Simulation summary

We ran LAK on Ti8CN3 (space group P2/m, #10) (external pressure of 6 GPa) and found that its mean density of states in a window of roughly ±0.4 eV centred on EF is 0.453 states/eV per atom. We ran DFT-PBE on In3GaP4 (space group P-43m, #215) ((111)-plane biaxial strain: -1.2%) and found that its volume per atom is 24.5 Å^3/atom. When a sheet of Zr2SnPtTe8 is calculated with DFT-PBE, the mean nearest-neighbour (NN) spacing is 2.808 angstrom, the vertical distance between the top and bottom atoms is 3.599 angstrom, the a-axis length is 7.971 angstrom, the lattice constant b is 14.12 angstrom and the mean bond length between the Te site and its 3 nearest neighbours is 2.890 angstrom. We ran DFT-HSE06 on Pb2ZrTiO6 (space group P4mm) (+1.2% biaxial strain in the (001) plane) and found that its calculated energy gap is 2.99 eV.